We ran PET-OMAD-S (machine-learned potential) on stannite Cu2HgGeTe4 and found that its G_VRH is 18.14 GPa, its E_VRH is 48.68 GPa, its c11 is 67.19 GPa, its c12 is 45.00 GPa, its c13 is 43.81 GPa and its c33 is 63.50 GPa.
We ran optB88-vdW on Cd4N2BrI (space group R-3m, No. 166) and found that its enthalpy of formation is 0.0 eV per atom.
When GaAl3N4 (space group C2/m) (-2% biaxial strain in the (001) plane) is calculated with r2SCAN meta-GGA, the atomic volume is 8 Å3/atom.
We ran GGA-PBEsol on La3InS6 (space group R3) and found that its m_h* (harmonic average over directions) is 2.001 m0, its G_VRH is 15.81 GPa, its E_VRH is 43.60 GPa, its c11 is 98.95 GPa and its c12 is 66.83 GPa.